DFT results

Rh (P63/mmc); r²SCAN; Im ε_inter at ħω = 3 eV: 15; Im ε_inter at ħω = 5 eV: 4.2
MgZrPd2Bi2 (I-42d); r²SCAN; Im ε_inter at ħω = 3 eV: 19; Im ε_inter at ħω = 5 eV: 9.9